Computed values

r2SCAN+rVV10 on rev-vdW-DF2 geometries gives an ordered monolayer of the amine C6H7N (R-NH2 → RNH2*, R = phenyl) on bare Ru(10-10) (3.49 molecules per nm², 2 per cell) (remark: not checked against measurements; a ring has leant over, and binds through its carbons) a reaction energy per molecule (from the uncoated surface and the gas, negative if favourable) of -1.90 eV.
BEEF-vdW on rev-vdW-DF2 geometries gives an ordered monolayer of the phosphonic acid C12H24F3O3P (R-PO(OH)2 → RPO3H* + H*, R = 12,12,12-trifluorododecyl, H* on a surface anion) on clean rutile SnO2(110) slab (2.33 molecules per nm², 1 per cell) (remark: not checked against measurements; sensitive to the slab's thickness; protons moved, so the layer isn't quite the equation's product) a reaction energy per molecule (from the uncoated surface and the gas, negative if favourable) of -3.94 eV.